Simulation summary

C3HBN [P-3m1]; r2SCAN+rVV10; magnetic moment per atom: 0.00 μ_B/atom
NiGe6 [I4/mmm]; r2SCAN meta-GGA; magnetic moment per atom: 0.00 μ_B/atom
CuAl2SiTe6 [R-3m]; r2SCAN+rVV10; magnetic moment per atom: 0.00 μ_B/atom
Be4ZrN4 [I4/m]; r2SCAN meta-GGA; magnetic moment per atom: 0.00 μ_B/atom
Ta3Nb6Mo [P21/m]; r2SCAN meta-GGA; magnetic moment per atom: 0.00 μ_B/atom
VPd3S [Cc]; r2SCAN meta-GGA; magnetic moment per atom: 0.00 μ_B/atom
Ba4Ca2In4NOF25 [Pm]; r2SCAN meta-GGA; magnetic moment per atom: 0.00 μ_B/atom
MnCoAsF [P4mm]; r2SCAN+rVV10; magnetic moment per atom: 0.03 μ_B/atom
O3-NaCoO2 [R-3m]; r2SCAN meta-GGA; magnetic moment per atom: 0.00 μ_B/atom
NiPd5Tl2H [P4/mmm]; DFT (PBEsol); magnetic moment per atom: 0.05 μ_B/atom
Y5Sb3O14 [Pm]; r2SCAN meta-GGA; magnetic moment per atom: 0.00 μ_B/atom
SrMg2H6 [P4/mmm]; r2SCAN meta-GGA; magnetic moment per atom: 0.00 μ_B/atom
ZrTi2Ni3As [Pmm2]; r2SCAN meta-GGA (remark: the magnetic order is undecided); magnetic moment per atom: 0.13 μ_B/atom
Ag4Se [P21]; r2SCAN+rVV10; magnetic moment per atom: 0.00 μ_B/atom
tetragonal TlInTe2 [I4/mcm]; r2SCAN+rVV10; magnetic moment per atom: 0.00 μ_B/atom
CrMoF7 [C2221]; r2SCAN+U+rVV10; magnetic moment per atom: 0.00 μ_B/atom
Mg2NiP2 [P3]; r2SCAN+rVV10; magnetic moment per atom: 0.00 μ_B/atom
K8MnGa7O16(OH)4 [P1]; r2SCAN meta-GGA; magnetic moment per atom: 0.00 μ_B/atom
SrSc12S19 [P63/mmc]; r2SCAN meta-GGA; magnetic moment per atom: 0.00 μ_B/atom
Zn4As2Se [P4/mmm]; r2SCAN+rVV10; magnetic moment per atom: 0.00 μ_B/atom
YAuZn4 [P-6m2]; r2SCAN meta-GGA; magnetic moment per atom: 0.00 μ_B/atom
HfInGa2 [I4/mmm]; r2SCAN meta-GGA; magnetic moment per atom: 0.00 μ_B/atom
Li2MnSiO4(O2) [P21/m]; HSE06 hybrid DFT; magnetic moment per atom: 0.00 μ_B/atom
MgInN [P-3m1]; r2SCAN meta-GGA; magnetic moment per atom: 0.00 μ_B/atom
Lu2Zn2O5 [P63/mmc]; r2SCAN meta-GGA; magnetic moment per atom: 0.00 μ_B/atom
LiCoMn2S4 [I-42m]; r2SCAN meta-GGA; magnetic moment per atom: 0.75 μ_B/atom
SnNbSe4 [P63/mmc]; r2SCAN+rVV10 (remark: the magnetic order is undecided); magnetic moment per atom: 0.10 μ_B/atom
MgNi3CoMnO7 [C2/m]; HSE06 hybrid DFT; magnetic moment per atom: 0.31 μ_B/atom
La2NbO4 [Cm]; r2SCAN meta-GGA; magnetic moment per atom: 0.02 μ_B/atom
Hf2TaC2N [P4/nmm]; r2SCAN meta-GGA; magnetic moment per atom: 0.00 μ_B/atom
ZrGe7 [Imma]; r2SCAN meta-GGA; magnetic moment per atom: 0.00 μ_B/atom
Ta7BiP [C2/m]; r2SCAN+rVV10; magnetic moment per atom: 0.00 μ_B/atom